Computed values

Within r2SCAN+rVV10, reconstructed, F-bearing fluorinated monoclinic HfO2(-111) after substitution of F for O (3.1 O sites per nm², 2 F per site) (simulation cell with a 1.31 nm² cross-section parallel to the surface) (remark: a rebuilt layer, which a real surface needn't reach; from a provisional projection) is found to have a pre-modification mean ICOHP of intact back-bonds to F and O at surface Hf sites that receive 1 added F of -4.11 eV and a mean ICOHP of the unbroken Hf–F and Hf–O backbonds after surface modification (surface Hf bound to 1 of the added F atoms) of -4.20 eV. Within r2SCAN+rVV10, fluorinated ZrO2(001) (monoclinic), 7.5 bridging F nm⁻², after adsorption of 5.6 HF nm⁻² (simulation cell with a 1.07 nm² cross-section parallel to the surface) (remark: a rebuilt layer, which a real surface needn't reach; from a provisional projection) is found to have a pre-modification mean ICOHP of intact back-bonds to F and O at surface Zr sites that receive 1 added F of -4.28 eV and a mean ICOHP of the unbroken Zr–F and Zr–O backbonds after surface modification (surface Zr bound to 1 of the added F atoms) of -3.83 eV. the fluorinated (110) surface of rutile SnO2 bearing 4.7 terminal and 4.7 bridging F atoms per nm², following uptake of 6.2 HF molecules per nm² (simulation cell with a 1.29 nm² cross-section parallel to the surface) was studied in r2SCAN+rVV10 (remark: a rebuilt layer, which a real surface needn't reach; from a provisional projection; sensitive to the slab's thickness), where its mean ICOHP of the intact back bonds to F, O before the modification (lifted surface Sn bonded to 3 F of the added atoms) equals -4.30 eV and its mean ICOHP of the intact back bonds to F, O after the modification (lifted surface Sn bonded to 3 F of the added atoms) equals -4.14 eV. Within r2SCAN+rVV10, rearranged fluorinated β-Ga2O3(010) (terminal F and μ-F) + 5.8 adsorbed HF/nm² (simulation cell with a 1.37 nm² cross-section parallel to the surface) (remark: a rebuilt layer, which a real surface needn't reach; from a provisional projection) is found to have a pre-modification mean ICOHP of intact back-bonds to F and O at surface Ga sites that receive 1 added F of -4.40 eV and a mean ICOHP of the unbroken Ga–F and Ga–O backbonds after surface modification (surface Ga bound to 1 of the added F atoms) of -4.70 eV.